Simulation summary

Crystal; Case; Functional; Remark; Result
initially bare Al(110), then modified (added Cl: 1.1 per nm²); recoil ejection of Cl from the surface, kick along the outward normal to the Cl atom, which has 1 Cl-Al bond to the surface and is outermost, 0.90 nm² cell at 0 K; r²SCAN molecular dynamics; "not checked against measurements; the fragment may still share charge with the slab where its flight was stopped"; outward kinetic energy left to the Cl once it has escaped (estimated after a recoil of 4.867 eV) 0.04 eV
rearranged form of bare monoclinic HfO2(001), then modified (added HCl: 0.9 per nm²); recoil ejection of Cl from the surface, kick along the outward normal to the Cl atom, which has 2 Cl-Hf bonds to the surface and lies 0.86 Å below the highest atom, 1.06 nm² cell at 0 K; r²SCAN molecular dynamics; "not checked against measurements; the fragment may still share charge with the slab where its flight was stopped"; outward kinetic energy left to the Cl once it has escaped (estimated after a recoil of 6.909 eV) 0.05 eV